1. W(110) (bare) against a-Si3N4 terminated by NH2 at 4.3 per nm² and NH at 4.3 per nm², initial uptake of tetrakis(dimethylamido)hafnium after the inhibitor aniline (100 Pa; a full layer wherever it stays), at 10 Pa precursor: transition-state theory on rev-vdW-DF2//r2SCAN+rVV10 (no better than guessing on published processes) (remark: this method missed its lab check on sticking probabilities; first steps on ideal surfaces, not a film's selectivity; one patch of a glass that a learned potential made; the slab has a lower form; this approach missed its lab check on selectivity; uptake on W(110) is rough) log10[uptake rate on W(110) / uptake rate on Si3N4] at 150 °C -2.7, log10[uptake rate on W(110) / uptake rate on Si3N4] at 250 °C -2.3, log10[uptake rate on W(110) / uptake rate on Si3N4] at 350 °C -1.9